Simulation summary

[r2SCAN] In2 La2 Sn1 [C2/m, #12]: absorption cross section per unit volume of a small sphere in water from 400 to 700 nm = 15 μm²/μm³, absorption cross section per unit volume of a small sphere in water from 700 to 1350 nm = 5.0 μm²/μm³
[r2SCAN] Ga1 Ir2 Y2 [Immm, #71]: Bader partial charge averaged over Y sites = 1.70 e, Bader partial charge averaged over Ir sites = -1.76 e, Bader partial charge averaged over Ga sites = 0.11 e
[r2SCAN] La2 Mo3 O12 [P-42_1m, #113]: number of 2p electrons per oxygen atom in filled states = 4.7, oxygen 2p band centre (filled states only, valence band top at zero) = -1.62 eV
[HSE06] Cl2 H2 I1 [C2/c, #15]: calculated band gap with SOC = 0.00 eV
[r2SCAN] As4 Co6 Hf1 [P-6m2, #187]: ħω_p = 1.56 eV, rms electron group velocity at EF = 1.85 ×10⁵ m/s, bulk resistivity × electron mean free path = 43.2 ×10⁻¹⁶ Ω m², lowest Drude plasma frequency = 1.12 eV, largest principal value of ωp = 2.19 eV, ρ0λ along the best axis = 23.5 ×10⁻¹⁶ Ω m²
[r2SCAN] B1 Ge1 Nb4 [P4/mcc, #124]: cell volume per atom = 15.4 Å³ per atom
[r2SCAN] Cu6 Ge1 Se8 Ti1 [F-43m, #216]: shear modulus of elasticity = 15.8 GPa, E = 44.1 GPa, Poisson ratio = 0.40, crystallographic density Dx = 5.53 g/cm³, bulk modulus = 71.6 GPa, A^U = 1.4
[r2SCAN] Co2 Mn1 Mo1 [P4/mmm, #123]: 11 component of the elastic stiffness tensor in Voigt notation = 351 GPa, 12 component of the elastic stiffness tensor in Voigt notation = 87.9 GPa, 13 component of the elastic stiffness tensor in Voigt notation = 150 GPa, 33 component of the elastic stiffness tensor in Voigt notation = 329 GPa, 44 component of the elastic stiffness tensor in Voigt notation = 122 GPa, 66 component of the elastic stiffness tensor in Voigt notation = 76.9 GPa
[r2SCAN] VMoIrPt [Pmmm]: formation energy = -0.46 eV/atom
[r2SCAN] Ca1 O2 S1 Sn1 [P4mm, #99]: EFG tensor eigenvalue Vzz for O = 9.36 ×10²¹ V/m², (Vxx − Vyy)/Vzz at the O site = 0.78, unsigned quadrupole coupling constant (QCC) of O = 5.79 MHz, frequency of the uppermost O NQR line = 1.59 MHz, EFG tensor eigenvalue Vzz for S = 14.8 ×10²¹ V/m², (Vxx − Vyy)/Vzz at the S site = 0.00
[r2SCAN] Ga4 La1 Na1 S8 [Fddd, #70]: non-SOC r2SCAN band gap = 2.57 eV
[r2SCAN] Ge1 Zn5 [Cmmm, #65]: R(450 nm) = 86 %, R(550 nm) = 84 %, R(633 nm) = 84 %, R(650 nm) = 84 %